| formula | system | theory | remark | result |
|---|---|---|---|---|
| hydroxylated monoclinic ZrO2(001), with 7.5 bridging OH per nm² | reaction O-H* + HfCp(NMe2)3 → O-Hf(C5H5)(NMe2)2* + HNMe2 (first ligand exchange), cell area 1.07 nm² | HSE06-D3(BJ)//r2SCAN+rVV10 | not checked against measurements | reaction energy (from the separated reactants to the separated products) -2.01 eV; reaction energy (from the separated reactants to the separated products, at the best site found) -2.45 eV; reaction energy (from the separated reactants to the adsorbed products, before desorption) -1.78 eV |
| organosilicate glass (SiCOH) with two methyl groups to three Si (modelled as Si27C18O45H54) | reaction Si-CH3 + H2 → Si-H + CH4 of one molecule with one Si-CH3 bond, at one 1.83 Å bond picked as typical, with the attacked Si bonded to 3 O and 1 C, and the leaving C to 3 H and 1 Si at angles of 109°, 110° and 113° to the bond | rev-vdW-DF2 on r2SCAN+rVV10 geometries | the same calculation in r2SCAN+rVV10 missed its lab check on reaction energies; the glass is a bond-switching model | reaction energy (from the free gas and the empty glass, with the by-product removed to the gas, negative if favourable) -0.03 eV |